Simulation summary

formula & space group & case & theory & remark & γ_surf [J/m²] \\
\hline
hexagonal Sc2Se & P63/mmc & (10-11)-oriented surface, 8.9 Å film & HSE12s & doubtful: it includes the strain energy of another functional's geometry & 0.95 \\